Simulation summary

According to rev-vdW-DF2, a 2D slab of monoclinic PtSnS2Se2 (Pm) (1 layer) (remark: doubtful) has an EA of 5.19 eV.
According to PBEsol+D3(BJ), orthorhombic Al3GaP3As (Pmm2) has a calculated max. energy gap near E_F of 1.294 eV and a calculated ε(lowest unoccupied) − ε(highest occupied) of 1.294 eV.
At the LDA level, the (100) surface of Ag3Al (Pmmn) (6.9 Å film) shows a calculated band-gap energy of 0.00 eV.
According to PBE, a (100)-oriented orthorhombic Sn8CuAu surface (C222) (6.7 Å film) has a workfunction of 3.92 eV.
According to PBEsol, a (010)-oriented orthorhombic PdPtSi2 surface (Pmn21) (5.5 Å film) (remark: doubtful) has a N(E) within ~0.2 eV of E_F of 0.610 states/eV per atom.
According to PBE+U, N substituting for O (site 1 of 3) in Pb2ZrTiO6 (I4mm) (8.33% N) has a M_tot per cell of 1 μ_B and a largest local spin magnetic moment μ_spin of 0.606 μ_B.
According to PBEsol, the O_N defect (next to 3 Si and 1 Zn) in rhombohedral ZnSiN2 (R3m) (1 in 14) (remark: doubtful) has a M_tot per cell of 0.211 μ_B and a largest local spin magnetic moment μ_spin of 0.008 μ_B.
According to HSE06@PBE, a 2D slab of monoclinic BiSbSeTe2 (C2/m) (3 layers) has an EA of 4.39 eV.
At the PBE+D3(BJ) level, a neutral As vacancy (next to 1 B) in In2BAs3 (P3m1) (under +3% of biaxial strain in the (0001) plane (on the ordered crystal's own axes), 24-atom cell, from the pure elements) (remark: doubtful: it includes the strain energy of another functional's geometry) shows a defect formation enthalpy ΔH_f of 2.05 eV.
At the HSE06 level, monoclinic MnCdCl4 (C2/m) shows a net magnetic moment μ of 0.83 μB per atom.
At the PBEsol level, InGaAl2Sb4 (Cm) (remark: doubtful: it includes the strain energy of another functional's geometry) shows a formation enthalpy of -0.08 eV/atom.
According to PBEsol, the P_Si defect (site 2 of 11) in monoclinic Ge3Si11 (Cm) (1 in 22) has a lattice parameter a of 27.53 Å, a b-axis lattice constant of 3.880 Å, a c lattice constant of 5.444 Å, a doped-site bond distance d_avg, averaged over the 4 nearest neighbours of 2.338 Å and a change in average atomic volume of -0.919 %.
At the PBEsol level, a (0001)-oriented rhombohedral Y2O3 surface (R-3c) (15.2 Å film) shows an ionization energy of 3.52 eV.
According to PBEsol, a (001)-oriented orthorhombic Ag3Au surface (Pmmn) (5.0 Å film) (remark: doubtful: the k-mesh, or the interpolation on it, may be too coarse) has a N(E) within ~0.2 eV of E_F of 0.295 states/eV per atom.
At the r2SCAN level, a (001)-oriented orthorhombic Co2Hf3Ge3 surface (Cmcm) (13.2 Å film) shows a N(E) within ~0.2 eV of E_F of 0.624 states/eV per atom.
According to PBEsol, the (100) surface of AgAuS (Cmcm) (6.7 Å film) has a γ_surf of 0.39 J/m^2.